Simulation summary

[r2SCAN+rVV10//rev-vdW-DF2] elementary step Ru(cyclo[C(CHCH₃)CHCHCHCH])(ads) → Ru(ads) + cyclo[C(CHCH₃)CHCHCHCH](ads) on the Ru(101̄1) surface (remark: the same calculation in rev-vdW-DF2 missed its lab check): Ea from the adsorbed reactant = 0.26 eV